According to DFT (PBEsol), NbMnC2 in Amm2 has a calculated electronic band gap of 0.00 eV.

According to HSEsol, TiSiO4 (titanium orthosilicate) in C2 (biaxially strained by +0.5% in the (001) plane) has a calculated electronic band gap of 5.44 eV.

At the PW91 level, MgO (magnesium oxide) shows a calculated electronic band gap of 4.54 eV. Experimentally, MgO (Fm-3m) has a band gap of 7.8 eV (direct).

According to GW (G0W0@PBE), LuTaO4 in P-4m2 (remark: doubtful: the step to a band edge, which was taken from another method's bands, may not hold here) has a calculated electronic band gap of 2.31 eV.

According to rev-vdW-DF2, HCl (hydrogen chloride) in I4mm (at 3 GPa) has a calculated electronic band gap of 4.48 eV.

At the PBE0@PBE level, ZnSnN2 (zinc tin nitride) in R-3m (lattice fixed to that of ZnGeN2) shows a calculated electronic band gap of 3.31 eV.

At the HSE06@PBE level, LuLaRb2S4 in C2/m shows a calculated electronic band gap of 3.38 eV.

According to HSE06@PBE, Au2Na4SbAs in Amm2 (biaxially strained by +1.5% in the (100) plane) has a calculated electronic band gap of 0.77 eV.